Computed values

DFT (PBEsol) run on MgMn3STe3 (space group Amm2) (remark: not the ground state) finished: θ_D from elastic constants = 183.7 K
PET-MAD-S 1.6 (machine-learned potential) run on trigonal HgMg2SSe2 (space group P3m1, no. 156) finished: elastic stiffness c44 = 16.03 GPa, Voigt-Reuss-Hill Poisson ratio ν_VRH = 0.347, isotropic aggregate V_P = 3.962 km s⁻¹, polycrystalline transverse sound velocity = 1.918 km s⁻¹, θ_D from elastic constants = 216.0 K
hybrid DFT (HSE06) run on orthorhombic CdPbGeO4 (space group Pmc21, no. 26), +0.8% biaxial strain parallel to (100) finished: volume per atom = 14.1 Å³ per atom
DFT (r2SCAN) run on hexagonal VIrCo (space group P63/mmc, no. 194) finished: cell parameter a = 4.039 angstrom, c lattice constant = 5.222 angstrom, crystallographic density D_x = 13.60 g cm⁻³, average nearest-neighbor distance = 2.425 angstrom
DFT (PBEsol) run on rhombohedral CdZr2N (space group R-3m, no. 166), in the unit cell of MgZr2N finished: basal-plane ρ_e-ph at 300 K = 34.65 μΩ cm, phonon-induced electrical resistivity in the c direction at 300 K = 47.57 μΩ cm, electron-phonon mass enhancement parameter λ = 0.666, electronic MFP λ_e (T = 300 K) = 4.020 nm
DFT (PBEsol) run on Al2Si2AsP (space group Cm) (remark: doubtful) finished: electron effective mass m* = 0.33 m₀
hybrid DFT (HSE06) run on orthorhombic Fe5Ga (space group Cmmm, no. 65), -0.8% biaxial strain parallel to (001) finished: calculated E_gap = 0.00 eV
DFT (r2SCAN) run on tetragonal Ag4CuGaAs (space group P4/mmm, no. 123) finished: heat of formation = 0.12 eV per atom